Calculated properties

With r2SCAN, we obtain for Co interstitial migration in ditungsten nitride in I4_1/amd a Bader charge of Co in the lowest-energy configuration of -0.89 e, a Co magnetic moment in the lowest-energy configuration of 0 μ_B, a relaxation volume in the lowest-energy state of 14.6 Å3 and a minimum Co-W distance in the ground state of 2.16 Å.
With r2SCAN, we obtain for vacancy-mediated Co diffusion in IrAl intermetallic in Pm-3m (substituting for Al, as a complex with a vacant Al site) a Bader atomic charge of cobalt in the transition-state configuration of 0.49 e, a local magnetic moment on Co in the transition state of 1.95 μ_B, a saddle-point relaxation volume of 0.1 Å3 and a minimum Co-Ir distance at the transition state of 2.35 Å.
Calculations on an interstitial Co atom in densified a-SiO2 (q = -1, average of the lowest-energy sites of the cells) with r2SCAN (remark: the glass is a bond-switching model) yield a Co Bader charge of 0.43 e and a N↑ − N↓ of 2 μ_B.
With r2SCAN, we obtain for an extra Co atom in amorphous Zr2Al2O7 (charge +1, mean over cells' lowest sites) (remark: a learned potential made the glass) a Co Bader charge of 0.90 e and a N↑ − N↓ of 2 μ_B.
Calculations on a surface Co atom (bonded to 9 Co, and to Al of the adsorbate; 0.1 Å above the adsorbate-free surface's top heavy atom; one of 2 alike) beside intact adsorbed AlEt3 on adsorbate-free Co(0001) (surface concentration Γ = 1.19 nm⁻²) with r²SCAN on r²SCAN+rVV10 geometries (remark: partly dissociated, with a bond stretched by over 18%; at best metastable, as a reacted form is lower) yield an initial-state Bader charge of Co (no core hole) of -0.04 e, a Bader charge on Co in the core-hole state, including the charge of the hole of -0.10 e, a ground-state local spin moment of Co of 1.78 μ_B, a local spin moment of Co in the presence of the core hole of 0.48 μ_B and an initial-state ΔBE(Co 2p3/2) range across like atoms (max − min) of 0.06 eV.
Calculations on an extra Co atom in amorphous La2O3 (charge +1, mean over cells) with r2SCAN (remark: a learned potential made the glass) yield a QTAIM charge of Co at the transition state of migration of 0.65 e, a total magnetisation at the diffusion saddle point of 2 μ_B, a closest-atom distance from Co in the transition-state configuration for migration of 1.78 Å and a host strain energy at the saddle point of the hop of 0.95 eV.
Calculations on vacancy-mediated Co diffusion in rhodium aluminide in Pm-3m (substituting for Al, as a complex with a vacant Al site) with r2SCAN yield a Bader charge of Co in the lowest-energy configuration of 0.43 e, a Co magnetic moment in the lowest-energy configuration of 2.08 μ_B, a relaxation volume in the lowest-energy state of -6.3 Å3, a minimum Co-Rh distance in the ground state of 2.59 Å and a minimum Co-Al distance in the ground state of 2.94 Å.